1. monoclinic InGaZnO4 (IGZO) (space group P2/m, No. 10), vacancy–tin complex (V_In–Sn_Ga), cation-ordered model, 6-fold O-coordinated In site, mean neighbour distance 2.19 Å, spin moment 2 μB at charge 0 and 1 μB at charge -1: r²SCAN + one-dimensional multiphonon theory with HSE06 coupling (remark: one charge is never the lowest (negative U); the same atoms are lower as another defect; from an extrapolated curve; such values missed their lab check badly, and real capture can be far faster) direct nonradiative multiphonon electron capture cross section at room temperature, initial charge state 0 1.1e-22 cm²
2. monoclinic hafnium oxide (space group P2_1/c, No. 14), hydrogen–tin complex (H_i–Sn_Hf), total spin moment of 1 μB in the 0 charge state and 0 μB in the -1 charge state, with a metastable structure in the -1 charge state: HSE06 + one-dimensional multiphonon theory (remark: one charge is never the lowest (negative U); such values missed their lab check badly, and real capture can be far faster) direct nonradiative multiphonon electron capture cross section at room temperature, initial charge state 0 3e-15 cm², direct nonradiative multiphonon electron capture cross section at T = 150 K, initial charge state 0 3.1e-15 cm², direct nonradiative multiphonon electron capture cross section at T = 450 K, initial charge state 0 3.3e-15 cm², Cn (300 K, direct multiphonon capture, defect charge q = 0 before capture) 2.8e-08 cm³/s, thermal activation energy of σn near 300 K, electron capture at q = 0 0.00 eV